Computed values

[PBEsol] rocksalt-TiN(001)/fcc-Al(111) interface, listed from the bottom up, matched at 10:12 surface cells, strained by up to 3%, close-packed rows parallel (remark: the same calculation in r2SCAN missed its lab check; an idealized interface): work of adhesion between TiN (bottom) and Al (top) = 1.21 J/m²
[RPBE] W(110)/RuSi(110) interface (bcc W, CsCl-type RuSi), listed from the bottom up, matched at 11:6 surface cells, strained by up to 2.1%, each crystal's close-packed rows turned from the last one's by 9° (remark: the same calculation in r2SCAN missed its lab check; an idealized interface): W_ad of the W/RuSi interface with W below = 3.48 J/m²
[PBEsol] the hcp Ru(0001) / Lu-terminated C15 Al2Lu(111) junction, listed from the bottom up, matched at 4:1 surface cells, strained by up to 0.4%, close-packed rows parallel (remark: the same calculation in r2SCAN missed its lab check; an idealized interface): W_ad of the Ru/Al2Lu interface with Ru below = 4.36 J/m²
[PBEsol] N-terminated rock-salt TaN(111) / C11b MoSi2(110) junction, listed from the bottom up, matched at 7:3 surface cells, strained by up to 2.6%, each crystal's close-packed rows turned from the last one's by 19° (remark: the same calculation in r2SCAN missed its lab check; an idealized interface): interfacial work of adhesion between the TaN underlayer and the MoSi2 overlayer = 1.59 J/m²
[r²SCAN] coincidence interface of RuAl(110) with N-terminated TiN(111), matched at 13:21 surface cells, rotated by 11.3°, TiN strained by 1.7% and -1.2% (remark: this method missed its lab check; an idealized interface): interfacial work of adhesion = 2.64 J/m²
[RPBE] interface between fcc Ir(111) and CuAl(010) (space group C2/m), listed from the bottom up, matched at 21:2 surface cells, strained by up to 1.6%, each crystal's close-packed rows turned from the last one's by 3° (remark: the same calculation in r2SCAN missed its lab check; an idealized interface): W_ad of the Ir/CuAl interface with Ir below = 3.50 J/m²
[r²SCAN] 2 atomic planes of hcp Ru(0001) sandwiched between two fcc Cu(111) electrodes, listed from the bottom up, coherent, strained by up to 6.5%, close-packed rows parallel, the two leads aligned (remark: this method missed its lab check; an idealized interface; a layer is distorted or partly rebuilt): Dupré work of adhesion of the Ru/upper Cu interface = 3.53 J/m²
[r2SCAN+rVV10] coincidence interface of Ir(111) with two sheets of graphene, matched at 13:16 surface cells, rotated by 13.9°, graphene strained by -0.5% and -0.5% (remark: the same calculation in r2SCAN missed its lab check; an idealized interface): interfacial work of adhesion = 0.58 J/m²
[RPBE] junction with 4 atomic layers of NaCl-type TiC(001) sandwiched between bcc Mo(110) electrodes, listed from the bottom up, matched at 7:5:7 surface cells, strained by up to 2%, each crystal's close-packed rows turned from the last one's by 9° then 9° (remark: the same calculation in r2SCAN missed its lab check; an idealized interface): interfacial adhesion energy of the top Mo on TiC = 3.02 J/m²
[r²SCAN] the Ta-terminated rock-salt TaN(111) / fcc Rh(111) junction, listed from the bottom up, matched at 3:4 surface cells, strained by up to 0.1%, each crystal's close-packed rows turned from the last one's by 30° (remark: this method missed its lab check; an idealized interface; it has moments that may be an artifact): work of adhesion between TaN (bottom) and Rh (top) = 5.92 J/m²
[r2SCAN+rVV10] bcc Mo(110) / one sheet of graphene / bcc W(110) junction, listed from the bottom up, matched at 8:11:8 surface cells, strained by up to 2.3%, each crystal's close-packed rows turned from the last one's by 11° then 11°, taking the sheet's zigzag rows (remark: the same calculation in r2SCAN missed its lab check; an idealized interface; a layer is distorted or partly rebuilt): work of adhesion (between the lower Mo and the graphene) = 1.48 J/m², work of adhesion (between the graphene and the upper W) = 1.18 J/m²
[r²SCAN] interface between fcc Cu(111) and ThSi2-type LaSi2(100), listed from the bottom up, matched at 22:2 surface cells, strained by up to 2.5%, each crystal's close-packed rows turned from the last one's by 12° (remark: this method missed its lab check; an idealized interface): W_ad of the Cu/LaSi2 interface with Cu below = 1.97 J/m²
[r²SCAN] interface between bcc Ta(110) and hcp Ru(0001), the lowest in energy of 3 small samples, listed from the bottom up, matched at 9:11 surface cells, strained by up to 0.1%, each crystal's close-packed rows turned from the last one's by 5°, with about 50% of the atoms exchanged at random between the two interfacial planes (remark: this method missed its lab check; the mixing is imposed, and needn't be stable): work of adhesion (W_adh) between the lower tantalum and upper ruthenium slabs, including the energy to unmix the interface = 5.89 J/m²
[r²SCAN] CsCl-type RuAl(110) / NaCl-type TaN(111) (7 atomic planes, N-terminated) / CsCl-type RuAl(110) junction, listed from the bottom up, matched at 8:12:8 surface cells, strained by up to 3%, each crystal's close-packed rows turned from the last one's by 7° then 7° (remark: this method missed its lab check; an idealized interface; a layer is distorted or partly rebuilt; it has moments that may be an artifact): W_adh of the upper RuAl on TaN = 1.69 J/m²
[RPBE] coincidence interface of B20 CoSi(001) with Ti(0001), matched at 6:15 surface cells, rotated by 0°, Ti strained by 3.4% and -0.5% (remark: the same calculation in r2SCAN missed its lab check; an idealized interface; the partner is strained, as a thick film wouldn't be; the partner has distorted; the interface was relaxed in a higher electronic state; its electronic or magnetic state is unsure): interfacial work of adhesion = 3.44 J/m²
[RPA] Ir(111) under a methylated silica monolayer that faces it with 2 methyl groups and 2 hydroxyl groups per Si8O12 cell, a model of a low-k dielectric (remark: not checked against measurements; an idealized interface; sensitive to the k-points): interfacial work of adhesion = 0.161 J/m²